{"formula": "Na₄GaCl₅", "sg": "C2/m", "case": "-2% (001) biaxial strain", "xc": "DFT-HSE06", "computed smallest valence-to-conduction band gap at the same k-point [eV]": 4.856, "energy relative to the unstrained structure [meV atom⁻¹]": 3.251, "mean in-plane stress σ∥ (positive = tensile) [GPa]": -0.978}
{"formula": "KAu2PO4", "sg": "I-42m", "xc": "DFT-HSE06", "remark": "doubtful", "computed smallest valence-to-conduction band gap at the same k-point [eV]": 1.834}
{"formula": "Mg₈SeTe₇", "sg": "Pmm2", "case": "+3% [010] uniaxial strain", "xc": "r2SCAN0", "computed smallest valence-to-conduction band gap at the same k-point [eV]": 3.914}
{"formula": "Lu₂NiZnO₆", "sg": "C2/m", "case": "using the La₂NiZnO₆ cell parameters", "xc": "DFT-HSE06", "computed smallest valence-to-conduction band gap at the same k-point [eV]": 2.569}